Computed values

With r2SCAN, we obtain for an O atom (bonded to 2 In and 1 Ga; 2.89 Å from the defect) (the higher in coupling of 2 such) at an O vacancy holding one H (charge -1; as H on metal; the missing O was bonded to 1 In and 2 Ga; nearest metals Ga at 1.8 Å, In at 2.0 Å, Ga at 2.7 Å, Ga at 3.0 Å and Ga at 3.5 Å) in amorphous In-Ga oxide (In:Ga = 3:1) (remark: such values missed their lab check; a learned potential made the glass; it may ionize in a larger cell; metals trap two of the electrons, and in HSE06 such forms are almost never as stable as charge +1; the sign means little, as η is near 1) an electric quadrupole coupling constant C_Q of the O-17 nucleus of -4.62 MHz and an electric field gradient asymmetry parameter of 0.95. With LAK on r²SCAN geometries, we obtain for an O atom (bonded to 3 Ga; 2.31 Å from the defect) at interstitial H (charge +1; as a hydroxyl; nearest metals Ga at 2.3 Å, Ga at 2.4 Å, Ga at 2.5 Å, Ga at 2.5 Å and Ga at 3.1 Å) in a-GaZnO (Ga:Zn = 5:1) (remark: such values missed their lab check; a learned potential made the glass) an electric quadrupole coupling constant C_Q of the O-17 nucleus of 4.30 MHz. Calculations on an O atom (bonded to 3 In and 1 Zn at 1.95 to 2.33 Å) in non-crystalline In–Ga–Zn oxide with [In]:[Ga]:[Zn] = 5:1:3 (pristine structure from quench run 1) with LAK on r²SCAN geometries (remark: such values missed their lab check; a learned potential made the glass) yield an electric quadrupole coupling constant C_Q of the O-17 nucleus of -2.48 MHz. Calculations on an O atom (bonded to 1 In and 2 Ga at 1.92 to 2.12 Å) in a-InGaZnO4 at a low density of 5.53 g/cm³ (pristine structure from quench run 6) with HSE06 on r²SCAN geometries (remark: such values missed their lab check; a learned potential made the glass) yield an electric quadrupole coupling constant C_Q of the O-17 nucleus of 6.66 MHz.